DFT results

compound & symmetry & method & electronic density of states at the Fermi level N(E_F) [per eV per atom] \\
\hline
AgCu3Sr2Ge4 & P-4m2 & DFT-r2SCAN & 0.39 \\
SnAl2Au8 & C2/m & DFT-r2SCAN & 0.25 \\
PdCaSi2 & Cmcm & DFT-r2SCAN & 0.33 \\
YPt9In2 & P4/mmm & DFT-r2SCAN & 0.73 \\
Pt2Ca8Ge & Cm & DFT-r2SCAN & 0.48 \\
Ga12CuY2 & P4/nbm & DFT-r2SCAN & 0.19 \\
Lu2Cs2Sb2S & I4/mmm & r²SCAN+rVV10 & 0.22 \\
Al9Ni2Ba & P6/mmm & DFT-r2SCAN & 0.32 \\